Calculated properties

With DFT-r2SCAN, we obtain for the (100) surface of HfW7 (space group P4/mmm) a surface energy of 3.23 J/m².

Calculations on Al3 Cu1 Sc3 Si2 (11-20) (space group P-62m, No. 189) with DFT-r2SCAN yield a surface energy of 1.46 J/m².

With DFT-r2SCAN, we obtain for the (110) surface of Sr3CdO4 (space group Pm-3m) a surface energy of 0.86 J/m².

Calculations on the (011) surface of SrCr2O4 (space group Pmmn) with DFT-r2SCAN yield a surface energy of 1.41 J/m².